An I atom (bonded to C, and to Hf of the surface) of intact adsorbed EtI on hydroxylated monoclinic HfO2(-111), with 2.3 terminal OH and 2.3 bridging OH per nm² (coverage 0.76 per nm²) was studied in HSE06 ΔSCF on r2SCAN+rVV10 geometries (remark: not checked against measurements), where its core-level I 3d5/2 binding-energy shift (relative to I bonded to C in gaseous EtI) equals -0.32 eV.

wurtzite GaN co-doped with Zn (8.33% of cation sites) and Ta (4.17% of cation sites) (stress-free, Ga42Zn4Ta2N48 SQS supercell, one configuration, monodomain) was studied in DFT-HSE06 (remark: not checked against measurements), where its elastic stiffness C11 equals 343 GPa, its elastic stiffness C12 equals 131 GPa, its elastic stiffness C13 equals 101 GPa, its elastic stiffness C33 equals 366 GPa and its elastic stiffness C44 equals 93 GPa.